Computed values

CH3OH(ads) → CH2OH(ads) + H(ads) on Rh(111) with 1.3 nm⁻² of preadsorbed hexafluoroacetylacetonate, 1.57 nm² cell, hfac: hexafluoroacetylacetonate
functional: harmonic transition-state theory on optB88-vdW//rev-vdW-DF2
remark: the same calculation in rev-vdW-DF2 missed its lab check on clean surfaces' barriers; any barrier to entering the layer is left out
log10 of the reactive sticking probability at 300 °C, assuming no blocking by the layer: -0.7

surface-hydroxylated m-HfO2(-111) (2.3 OH_t and 2.3 OH_br per nm²), surface Hf atom (bonded to 6 O, and to N of the adsorbate; 1.8 Å below the adsorbate-free surface's top heavy atom; one of 2 alike) beside the adsorbed product of the step O-Hf(NMe2)3* + O → O-Hf(NMe2)2(NMeCH2)* + OH (earlier: Hf(NMe2)4 binds at O-H and loses NMe2 as HNMe2), surface concentration Γ = 0.76 nm⁻²
functional: r2SCAN on r2SCAN+rVV10 geometries
remark: the product may have lower forms
initial-state Bader charge of Hf (no core hole): 2.64 e
atoms-in-molecules (AIM) charge on Hf with the core vacancy present and its charge counted: 2.73 e
ground-state spin moment localized on Hf: 0.02 μ_B
spin magnetic moment localised on the hafnium site with the core-level vacancy present: 0.14 μ_B
initial-state ΔBE(Hf 4f7/2) range across like atoms (max − min): 0.09 eV

acid hydrolysis of the Si–O bond in the SiO2 cluster model Si(OH)F2-OSiH3 by aqueous H3O⁺, 6 added explicit waters, c(etchant) = 1 mol/L, along the associative path
functional: LC-ωPBE-D3(BJ)/SMD//B3LYP-D4
remark: this method missed its lab check; probably too high, as the hydronium must stay beside the bond
Gibbs free energy of activation ΔG‡ at 25 °C for the greatest climb from the reactants or any previously reached minimum: 61.6 kJ/mol
log10 of the pseudo-first-order Eyring rate constant per bond in s⁻¹ at 25 °C and 1 mol/L etchant: 2.0

layer of adsorbed Al(CH3) on the Al/Cu-terminated (101) facet of θ-CuAl2, slab cell with a surface area of 1.41 nm²
functional: rev-vdW-DF2
work function for an areal density of 10.7 adsorbates per nm²: 4.26 eV
q_Bader per adsorbate (average, 10.7 nm⁻²): 0.32 e

HCOOH(ads) → CHOH(ads) + O(ads) on Ir(211) with 1.6 nm⁻² of preadsorbed hexafluoroacetylacetonate, 1.82 nm² cell, hfac: hexafluoroacetylacetonate
functional: harmonic transition-state theory on rev-vdW-DF2
remark: this method missed its lab check on clean surfaces' barriers; any barrier to entering the layer is left out
log10 of the reactive sticking probability at 300 °C, assuming no blocking by the layer: -0.7

amorphous indium zinc oxide with an atomic In:Zn ratio of 1:2, In atom (bonded to 6 O; 3.71 Å from the defect) at an O vacancy with two H 4.1 and 4.2 Å away (charge 0; as two H on metals; the missing O was bonded to 4 In; the metals nearest to the vacant site are In at 2.3 Å, In at 2.6 Å, In at 2.6 Å, In at 2.8 Å and Zn at 3.0 Å)
functional: r2SCAN meta-GGA
remark: such values missed their lab check, which had only other elements; a learned potential made the glass
nuclear quadrupole interaction constant C_Q(¹¹⁵In): 98 MHz
electric field gradient asymmetry parameter: 0.34

ZrSiO4 (I41/amd), interstitial Ge, in the lowest form on its migration path
functional: r2SCAN meta-GGA
remark: a rival form or path lies close; not checked against measurements
Ω_rel at q = 0: 14.1 Å^3

cation-codoped polar orthorhombic Hf0.5Zr0.5O2 containing Mg (6.25% of cation sites) and W (6.25% of cation sites), stress-free, one Hf14Zr14Mg2W2O64 SQS, homogeneous ferroelectric reversal, oxygen shifting across the cation planes via the Pbcm phase
functional: r2SCAN+rVV10
mean anion shift relative to the cation sublattice: 0.710 Å
average dynamical charge per anion along the switching path: -2.01 e

InGaZnO4 (amorphous, surface OH: 6.9 nm⁻²), band of the torsion of OH bonded to Ga (one mode per cell) at the reacting site before the step O-H* + WF6 → O-WF5* + HF, 1.2 nm² per periodic cell
functional: DFT (PBEsol)
remark: not checked against measurements; one small patch, and a learned potential made the glass; rough, from few k-points
sum of the two in-plane components of the infrared intensity per cell: 130 km/mol

4H-CSi (P63mc), (S_C + N_C) complex, minimum-energy configuration at every charge state
functional: HSE06 hybrid DFT
remark: the pair may not be bound; its two charges lie on unlike sites or axes; not checked against measurements
(2+/1+) thermodynamic transition level above the valence band edge: 2.01 eV
d(E_T − E_V)/dp, +2/+1 level: 8 meV/GPa
linear pressure coefficient of E_CBM − ε(+2/+1): -6 meV/GPa

amorphous In-Ga-Zn oxide (In:Ga:Zn = 3:2:1), O atom (neighbours Ga at 1.81 Å (which has 4 O), In at 2.14 Å (6 O), In at 2.21 Å (5 O); 3.12 Å from the defect) at an O vacancy (charge 0; the missing O was bonded to 1 In, 1 Ga and 2 Zn; nearest metals Ga at 1.7 Å, Zn at 2.0 Å, In at 2.4 Å, Zn at 2.5 Å and Ga at 3.2 Å), 1 eV broadening, energy scale calibrated to ZnO's measured peak
functional: r2SCAN with half a core hole
remark: not checked against measurements; a learned potential made the glass
oxygen K-edge photoabsorption cross section at peak 1 of 3: 1.08 Mb
cross section at the 2nd of 3 maxima in the O K-edge NEXAFS: 0.91 Mb
O K-edge XANES intensity at the top of peak 3 of 3 (as a cross section): 0.53 Mb

monoclinic O2Zr, Mn_Zr center, q = +2, S = 1/2, approximately C1 symmetry
functional: r2SCAN on HSE06 geometries
remark: the ground state is unsure; may be spin-contaminated
total spin-up minus spin-down population of the Mn atoms: 2.85 electrons
total spin-up minus spin-down population of the O atoms: -1.95 electrons
total spin-up minus spin-down population of the Zr atoms: 0.09 electrons